Computed values

[rev-vdW-DF2] dissociation of adsorbed CH3CH2C into adsorbed CH3CHC and H on Pt(111) (remark: this method missed its lab check): Ea from the adsorbed reactant = 0.97 eV